DFT results

1. double perovskite Ca2FeWO6: r2SCAN+U main component Vzz of the EFG tensor at Ca -2.12 ×10²¹ V/m², calcium electric field gradient (EFG) asymmetry parameter 0.33, abs(CQ) for Ca 2.09 MHz, highest pure quadrupole resonance frequency of calcium 0.443 MHz, main component Vzz of the EFG tensor at Fe 16.9 ×10²¹ V/m², iron electric field gradient (EFG) asymmetry parameter 0.06
2. Mg2Al2Se4S [P-3m1]: r2SCAN+rVV10 main component Vzz of the EFG tensor at Mg 0.038 ×10²¹ V/m², magnesium electric field gradient (EFG) asymmetry parameter 0.00, abs(CQ) for Mg 0.182 MHz, highest pure quadrupole resonance frequency of magnesium 0.055 MHz, main component Vzz of the EFG tensor at Al -2.32 ×10²¹ V/m², aluminum electric field gradient (EFG) asymmetry parameter 0.00
3. Y6GaAs2Se3 [C2/m]: r2SCAN main component Vzz of the EFG tensor at Ga 5.80 ×10²¹ V/m², gallium electric field gradient (EFG) asymmetry parameter 0.14, abs(CQ) for Ga 24.0 MHz, highest pure quadrupole resonance frequency of gallium 12.0 MHz, main component Vzz of the EFG tensor at As 1.59 ×10²¹ V/m², arsenic electric field gradient (EFG) asymmetry parameter 0.15
4. GeSi2As4 [I-42m]: r2SCAN main component Vzz of the EFG tensor at Ge -0.72 ×10²¹ V/m², germanium electric field gradient (EFG) asymmetry parameter 0.00, abs(CQ) for Ge 3.39 MHz, highest pure quadrupole resonance frequency of germanium 0.565 MHz, main component Vzz of the EFG tensor at Si 0.21 ×10²¹ V/m², silicon electric field gradient (EFG) asymmetry parameter 0.00
5. Ca2Ag2F7 [C2/m]: r2SCAN main component Vzz of the EFG tensor at Ag -4.04 ×10²¹ V/m², silver electric field gradient (EFG) asymmetry parameter 0.51, main component Vzz of the EFG tensor at Ca -2.36 ×10²¹ V/m², calcium electric field gradient (EFG) asymmetry parameter 0.28, abs(CQ) for Ca 2.32 MHz, highest pure quadrupole resonance frequency of calcium 0.494 MHz
6. Cs3PmSb2O6 [P-3m1]: r2SCAN main component Vzz of the EFG tensor at Sb -29.1 ×10²¹ V/m², antimony electric field gradient (EFG) asymmetry parameter 0.00, abs(CQ) for Sb 383 MHz, highest pure quadrupole resonance frequency of antimony 115 MHz, main component Vzz of the EFG tensor at O 8.04 ×10²¹ V/m², oxygen electric field gradient (EFG) asymmetry parameter 0.02
7. Na2Cd(SeO4)2·2H2O [P2_1/c]: r2SCAN main component Vzz of the EFG tensor at Na -0.92 ×10²¹ V/m², sodium electric field gradient (EFG) asymmetry parameter 0.46, abs(CQ) for Na 2.31 MHz, highest pure quadrupole resonance frequency of sodium 1.19 MHz, main component Vzz of the EFG tensor at Cd 4.21 ×10²¹ V/m², cadmium electric field gradient (EFG) asymmetry parameter 0.77
8. LuMo6Se8 [R-3]: r2SCAN main component Vzz of the EFG tensor at Lu -21.2 ×10²¹ V/m², lutetium electric field gradient (EFG) asymmetry parameter 0.00, abs(CQ) for Lu 1786 MHz, highest pure quadrupole resonance frequency of lutetium 383 MHz, main component Vzz of the EFG tensor at Mo 3.34 ×10²¹ V/m², molybdenum electric field gradient (EFG) asymmetry parameter 0.84
9. YCu11Zn [C2/m]: r2SCAN main component Vzz of the EFG tensor at Y 0.76 ×10²¹ V/m², yttrium electric field gradient (EFG) asymmetry parameter 0.76, main component Vzz of the EFG tensor at Zn -4.43 ×10²¹ V/m², zinc electric field gradient (EFG) asymmetry parameter 0.23, abs(CQ) for Zn 13.1 MHz, highest pure quadrupole resonance frequency of zinc 3.88 MHz
10. K2Tl2Se2S [C2/m]: r2SCAN+rVV10 main component Vzz of the EFG tensor at K 2.52 ×10²¹ V/m², potassium electric field gradient (EFG) asymmetry parameter 0.12, abs(CQ) for K 3.67 MHz, highest pure quadrupole resonance frequency of potassium 1.84 MHz, main component Vzz of the EFG tensor at Tl -21.1 ×10²¹ V/m², thallium electric field gradient (EFG) asymmetry parameter 0.83
11. C19H18N2O [P-1]: r2SCAN+rVV10 main component Vzz of the EFG tensor at O 16.7 ×10²¹ V/m², oxygen electric field gradient (EFG) asymmetry parameter 0.74, abs(CQ) for O 10.3 MHz, highest pure quadrupole resonance frequency of oxygen 2.85 MHz
12. Mg3TeO6 [P2_1/c]: r2SCAN main component Vzz of the EFG tensor at Te -0.75 ×10²¹ V/m², tellurium electric field gradient (EFG) asymmetry parameter 1
13. BaAu6Zn12 [R-3m]: r2SCAN main component Vzz of the EFG tensor at Ba 1.94 ×10²¹ V/m², barium electric field gradient (EFG) asymmetry parameter 0.00, abs(CQ) for Ba 11.1 MHz, highest pure quadrupole resonance frequency of barium 5.53 MHz
14. SrYAuTe3 [P2_1/m]: r2SCAN+rVV10 main component Vzz of the EFG tensor at Sr -2.67 ×10²¹ V/m², strontium electric field gradient (EFG) asymmetry parameter 0.82, abs(CQ) for Sr 19.7 MHz, highest pure quadrupole resonance frequency of strontium 3.09 MHz, main component Vzz of the EFG tensor at Y -1.74 ×10²¹ V/m², yttrium electric field gradient (EFG) asymmetry parameter 0.73
15. Zr2MoAl3 [R-3m]: r2SCAN main component Vzz of the EFG tensor at Zr 6.37 ×10²¹ V/m², zirconium electric field gradient (EFG) asymmetry parameter 0.00, abs(CQ) for Zr 27.1 MHz, highest pure quadrupole resonance frequency of zirconium 8.13 MHz, main component Vzz of the EFG tensor at Mo 6.08 ×10²¹ V/m², molybdenum electric field gradient (EFG) asymmetry parameter 0.00
16. ZrTaCu2Ge4 [P4mm]: r2SCAN main component Vzz of the EFG tensor at Zr 1.29 ×10²¹ V/m², zirconium electric field gradient (EFG) asymmetry parameter 0.00, abs(CQ) for Zr 5.50 MHz, highest pure quadrupole resonance frequency of zirconium 1.65 MHz, main component Vzz of the EFG tensor at Ta -9.75 ×10²¹ V/m², tantalum electric field gradient (EFG) asymmetry parameter 0.00